crystal  space group  theory  result
Y2PtSe2  P-3m1  r2SCAN  volume 28.9 Å³/atom
Hg2GeTe3  Cmc21  vdW-DF-cx  net moment 0.00 μB/atom